{"compound": "WO₂Cl₂(g) + H₂(g) → W(s) + O₂(g) + 2 HCl(g)", "method": "r2SCAN+rVV10//rev-vdW-DF2", "remark": "this method missed its lab check, putting depositions too far uphill", "E_elec(products) − E_elec(reactants) [eV]": 5.52, "reaction free energy ΔG(T = 200 °C, pi = 1 bar for each gas) [eV]": 4.87, "reaction free energy ΔG(T = 300 °C, pi = 1 bar for each gas) [eV]": 4.74, "reaction free energy ΔG(T = 400 °C, pi = 1 bar for each gas) [eV]": 4.61}